Simulation summary

## Cu₂O(100) with 5.6 bridging OH/nm² (model of native copper oxide), reaction [C6H6N]* + HfCl4 → Cl* + [C6H6N]HfCl3 at a full inhibitor layer of aniline (bound by aniline + OH* → C6H6N* + H2O; 4.2 per nm²), surface cell area 1.43 nm²
r2SCAN+rVV10 results
remark: not checked against measurements; in the adsorbed product the ligand only bridges to the surface
ΔE, separated reactants → adsorbed products: 0.40 eV

## fluorinated monoclinic ZrO₂(-111) surface at a F coverage of 18.0 nm⁻², ligand transfer F* + SiCl2(CH3)2 → Cl* + SiFCl(CH3)2, which hands Cl to a top Zr atom (originally bonded to 5 F and 3 O), 1.33 nm² supercell
transition-state theory on r2SCAN+rVV10 results
remark: this method missed its lab check on barriers; the products lie above the transition state; the starting site has a lower form; the surface is metastable, as it has a lower form
common logarithm of the reaction frequency per free site in s⁻¹ at 150 °C, gas supplied at 1 Torr: -7.3
common logarithm of the reaction frequency per free site in s⁻¹ at 250 °C, gas supplied at 1 Torr: -5.9
common logarithm of the reaction frequency per free site in s⁻¹ at 350 °C, gas supplied at 1 Torr: -4.9
log10 k_ads→TS (s⁻¹) at 150 °C, adsorbed state as reactant: -1.6
log10 k_ads→TS (s⁻¹) at 250 °C, adsorbed state as reactant: 0.9
log10 k_ads→TS (s⁻¹) at 350 °C, adsorbed state as reactant: 2.6

## Ru (P6₃/mmc, #194), substitutional Ta solute on the Ru site at the (0001) deformation fault (I2)
PBEsol on r2SCAN geometries results
remark: not checked against measurements
E_seg at the site nearest the fault plane, negative for binding: -0.283 eV

## AlN (P6₃mc, #186), cleavage fracture on a (10-10) plane decorated with Be_Al substitutional defects, B4 structure, planar density of beryllium atoms 1.62/nm², equivalent to 1 in 4 primitive cells of the plane, zero net cell charge, atomic layers 1.79 Å apart at the cleavage plane, each half ending in Al and N
r²SCAN results
energy per unit area to pull the two halves far apart without relaxation: 5.768 J/m2